Computed values

| Compound | Space group | System | Method | Remark | Work function Φ [eV] |
|---|---|---|---|---|---|
| HfZrTaSe6 | - | I substituting for Se (next to 2 Ta and 1 Zr) in a sheet, 1 in 18 | PBEsol | doubtful | 4.88 |
| Ni3Al4 | C2/m, No. 12 | (1 1 0) slab, 10.9 Å thin film | PBEsol | - | 4.33 |